Calculated properties

Compound, Space group, System, Method, Remark, Result, experiment
ZrSe2Br2, P-1, "neutral Se interstitial, 30-atom cell", r²SCAN+D3(BJ), -, calculated largest gap near EF 1.308 eV; calculated HOMO-LUMO energy gap ΔEHL 1.308 eV, -
CaCu2S2, P-3m1, "(11-20) surface, 15.4 Å film", r²SCAN+D4, -, IP 4.00 eV, -
Mg3Zn8Sn, P3m1, "neutral Zn-on-Mg antisite (next to 3 Mg, 1 Sn and 12 Zn), 36-atom cell", HSE06 hybrid DFT, -, N(E) within ~0.4 eV of EF 0.242 states/eV per atom, -
ReWS₃Se, Cm, -, r²SCAN+D3(BJ), -, cell volume per atom 18.5 A^3/atom, -
Rh₂YB₂C, Fmmm, -, DFT (PBEsol), -, calculated E_gap 0.00 eV, -
Ti6Ni7Al16, Fm-3m, -, DFT (PBEsol), -, N(E) within ~0.4 eV of EF 0.424 states/eV per atom, -
KBr, R3m, -, DFT (PBEsol), -, Hill shear modulus 7.48 GPa; Hill-averaged Young's modulus 19.27 GPa; second-order elastic constant C11 22.35 GPa; second-order elastic constant C12 10.65 GPa; second-order elastic constant C13 10.05 GPa; second-order elastic constant C33 31.43 GPa, "KBr (Fm-3m): shear modulus = 8 GPa (polycrystal, 97% dense); KBr (cubic, Fm-3m): Young's modulus = 26.9 GPa (single crystal)"
CuAuBa₂, Pmc2₁, "V_Ba⁰ (next to 4 Au and 3 Cu), 32-atom cell", r²SCAN+SOC, -, N(E) within ~0.4 eV of EF 0.646 states/eV per atom, -
SnRh₂Y, P4/mmm, "Y_Sn⁰, 32-atom cell", SG4, -, N(E) within ~0.4 eV of EF 0.501 states/eV per atom, -
CrPS₄, C2/m, "Sb_P, 1 in 6", r²SCAN+rVV10, -, lattice parameter a 11.04 Å; b-axis lattice constant 7.281 Å; c 6.167 Å; mean dopant-site bond length (CN = 4) 2.348 Å; ΔV/V (per-atom volumes) 1.972 %, -
Ru₂BaGe₂ (010), Fddd, 10.5 Å film, HSE06 hybrid DFT, doubtful: it includes the strain energy of another functional's geometry, γ_surf 1.62 J/m2, -
In₆Ni₃Pd (11-20), P3m1, 8.8 Å film, DFT (PBEsol), -, work function 4.41 eV, -